Compound	Symmetry	System	Method	Remark	Result
Ni9Sn2Sb	P4/mmm	Pt substituting for Ni (site 4 of 4), 1 in 36	r²SCAN	-	substitutional energy -0.22 eV
AgCa$_{5}$Pd$_{4}$ (101)	P4/mmm, #123	13.7 Å film	HISS	-	near-Fermi-level density of states (DOS, window half-width ≈ 0.2 eV) 0.378 states/eV per atom
Sb6Se4Te5	C2/m	Cl substituting for Se (3-fold site), 1 in 12	mBEEF	doubtful: it includes the strain energy of another functional's geometry	substitutional energy -0.51 eV
SrYAu2Zn2	P-3m1	-	HSE06	-	calculated E$_{g}$ 0.00 eV
Ca$_{3}$Ga$_{9}$Pt$_{2}$	C2/m, #12	-	r2SCAN+SOC	-	near-Fermi-level density of states (DOS, window half-width ≈ 0.4 eV) 0.299 states/eV per atom
TiNb3C2P2	P3m1	(11-20) surface, 8.1 Å film	vdW-DF-cx	-	near-Fermi-level density of states (DOS, window half-width ≈ 0.2 eV) 0.553 states/eV per atom
CuTa2O6	Imm2	-	r2SCAN+D3(BJ)-ATM	-	maximum spin magnetic moment on a single atom 0.665 μB
AlCu$_{2}$LaMg	I$\bar{4}$m2, #119	-	PET-OMat-S (machine-learned potential)	-	elastic stiffness coefficient c$_{44}$ 31.75 GPa; Voigt-Reuss-Hill Poisson ratio ν$_{VRH}$ 0.382
AlCrSe$_{3}$	Cmc2$_{1}$, #36	point defect Se$_{\mathrm{Al}}^{×}$, 30-atom cell	r2SCAN+rVV10	doubtful: the moment doesn't fit the electron count, so bands are partly filled on this k-mesh	total magnetic moment per cell 17.89 μB; maximum spin magnetic moment on a single atom 3.106 μB
Hf2PdGe2	P4/mbm	(100) surface, 6.5 Å film	r²SCAN	-	surface energy γ 1.83 J/m2
Pd$_{13}$Pt$_{3}$	Amm2, #38	point defect V$_{\mathrm{Pd}}^{×}$ (site 7 of 7), 32-atom cell	PBEsol	-	near-Fermi-level density of states (DOS, window half-width ≈ 0.4 eV) 1.611 states/eV per atom
La3In4Ge	I4/mcm	Sb substituting for Ge, 1 in 4	r²SCAN	-	a-axis length 8.700 Å; unit-cell parameter c 12.24 Å; average distance from the dopant site to its 6 nearest neighbors 3.251 Å; relative variation of the volume per atom 0.996 %
Cl$_{5}$Cs$_{2}$IrO (001)	Cmcm, #63	4.3 Å film	HSE06	-	ionization potential 7.15 eV
F$_{2}$HLi	P6$_{3}$/mmc, #194	point defect V$_{\mathrm{F}}^{×}$, 32-atom cell	r²SCAN	-	calculated largest spacing between adjacent energy levels near the Fermi level 3.232 eV; calculated energy gap between occupied and unoccupied states 3.232 eV
AgCuIn$_{2}$Se$_{4}$ (100)	I$\bar{4}$2m, #121	14.8 Å film	r²SCAN	-	surface energy γ 0.81 J/m2
Ba2Mn2Rh2As3P	C2	-	r²SCAN	-	near-Fermi-level density of states (DOS, window half-width ≈ 0.4 eV) 0.626 states/eV per atom